{"formula": "AlGa3In8As12", "sg": "#82", "xc": "hybrid DFT (HSE06)", "calculated band gap including spin-orbit coupling [eV]": 0.60, "ρ [g cm⁻³]": 5.37, "formation energy with respect to competing phases [meV atom⁻¹]": 10}
{"formula": "Ga2Be6Cd27S35", "sg": "#1", "xc": "r²SCANh", "calculated band gap including spin-orbit coupling [eV]": 1.09, "formation energy with respect to competing phases [meV atom⁻¹]": 51}
{"formula": "K11Zn8InF28", "sg": "C2/m", "xc": "hybrid DFT (HSE06)", "calculated band gap including spin-orbit coupling [eV]": 4.94}
{"formula": "Na20Ag4Ge7RuSe28", "sg": "#1", "xc": "HSEsol", "calculated band gap including spin-orbit coupling [eV]": 1.51, "ρ [g cm⁻³]": 4.09, "formation energy with respect to competing phases [meV atom⁻¹]": 42}
{"formula": "Ti8Ga7CuO28", "sg": "#1", "xc": "hybrid DFT (HSE06)", "calculated band gap including spin-orbit coupling [eV]": 2.20, "ρ [g cm⁻³]": 4.13, "formation energy with respect to competing phases [meV atom⁻¹]": 116}
{"formula": "PtGe23N32", "sg": "#166", "xc": "r²SCANh", "calculated band gap including spin-orbit coupling [eV]": 3.13, "ρ [g cm⁻³]": 6.96, "formation energy with respect to competing phases [meV atom⁻¹]": 147}
{"formula": "ordered Ba0.875Ca0.125O", "sg": "#225", "xc": "hybrid DFT (HSE06)", "calculated band gap including spin-orbit coupling [eV]": 3.21}
{"formula": "Mg5Cd3GaSe9", "sg": "P1", "xc": "HSEsol", "calculated band gap including spin-orbit coupling [eV]": 1.03, "ρ [g cm⁻³]": 4.31, "formation energy with respect to competing phases [meV atom⁻¹]": 73}
{"formula": "Mo7MnBa7NaO32", "sg": "#81", "xc": "hybrid DFT (HSE06)", "calculated band gap including spin-orbit coupling [eV]": 2.57}
{"formula": "ReRu11O47Br", "sg": "#1", "xc": "hybrid DFT (HSE06)", "calculated band gap including spin-orbit coupling [eV]": 2.92}
{"formula": "PtAg16Ca7Te16", "sg": "#12", "xc": "HSEsol", "calculated band gap including spin-orbit coupling [eV]": 0.73, "ρ [g cm⁻³]": 6.72, "formation energy with respect to competing phases [meV atom⁻¹]": 49}
{"formula": "Al31Sn2Sb15As16", "sg": "P1", "xc": "HSEsol", "calculated band gap including spin-orbit coupling [eV]": 1.28, "ρ [g cm⁻³]": 4.15, "formation energy with respect to competing phases [meV atom⁻¹]": 41}
{"formula": "Na2Si25C24H15I", "sg": "#1", "xc": "HSEsol", "calculated band gap including spin-orbit coupling [eV]": 3.59, "ρ [g cm⁻³]": 2.42, "formation energy with respect to competing phases [meV atom⁻¹]": 46}
{"formula": "CuAu7Se8O24", "sg": "#2", "xc": "hybrid DFT (HSE06)", "calculated band gap including spin-orbit coupling [eV]": 0.74}
{"formula": "W2Ti13O32", "sg": "#5", "xc": "hybrid DFT (HSE06)", "calculated band gap including spin-orbit coupling [eV]": 3.42}
{"formula": "TlMg3Zn8Te12", "sg": "P1", "xc": "HSEsol", "calculated band gap including spin-orbit coupling [eV]": 0.83, "ρ [g cm⁻³]": 5.37, "formation energy with respect to competing phases [meV atom⁻¹]": 49}
{"formula": "Al11Cu6Ag6TlS24", "sg": "#1", "xc": "r²SCANh", "calculated band gap including spin-orbit coupling [eV]": 1.07, "formation energy with respect to competing phases [meV atom⁻¹]": 64}
{"formula": "ordered In0.875Al0.125As", "sg": "#216", "xc": "hybrid DFT (HSE06)", "calculated band gap including spin-orbit coupling [eV]": 0.58}
{"formula": "Ti8Sn15TeO48", "sg": "Cm", "xc": "hybrid DFT (HSE06)", "calculated band gap including spin-orbit coupling [eV]": 2.16, "ρ [g cm⁻³]": 6.11, "formation energy with respect to competing phases [meV atom⁻¹]": 58}
{"formula": "Mg11RuW12O48", "sg": "P2", "xc": "r²SCANh", "calculated band gap including spin-orbit coupling [eV]": 1.92, "ρ [g cm⁻³]": 7.00, "formation energy with respect to competing phases [meV atom⁻¹]": 32}
{"formula": "TlIn7P8S32", "sg": "I-4", "xc": "HSE06+D3", "calculated band gap including spin-orbit coupling [eV]": 2.82, "formation energy with respect to competing phases [meV atom⁻¹]": 14}
{"formula": "WSn3Te5", "sg": "#7", "xc": "HSE06+D3", "calculated band gap including spin-orbit coupling [eV]": 1.11, "ρ [g cm⁻³]": 7.76, "formation energy with respect to competing phases [meV atom⁻¹]": 45}
{"formula": "Sn8Ti7PbF48", "sg": "#225", "xc": "hybrid DFT (HSE06)", "calculated band gap including spin-orbit coupling [eV]": 1.71}
{"formula": "Mg6Cd6Sn12BiP23", "sg": "P1", "xc": "HSEsol", "calculated band gap including spin-orbit coupling [eV]": 1.37}